Simulation summary

| formula | space group | case | theory | density of states within about 0.2 eV of the Fermi level [states/eV per atom] |
|---|---|---|---|---|
| C2Hf2N3Nb3 | C2/m, monoclinic | (100) slab, slab thickness = 13.8 Å | DFT (PBEsol) | 0.487 |